We ran HSE06 on La2N2S2Ti [No. 187] and found that its calculated smallest direct gap is 0.387 eV.

When ordered LiTa0.5Nb0.5S3 [No. 146] (+1% biaxial strain in the (0001) plane) is calculated with HSE06@PBE, the calculated smallest direct gap is 1.867 eV.

We ran WC on a two-dimensional crystal of S4SnTi (+1.2% biaxial strain in its plane) and found that its work function is 6.39 eV.

When ordered Mg0.5Zn0.5Cl2 [No. 10] is calculated with LDA, the hole mass (harmonic mean over directions) is 1.335 m_e.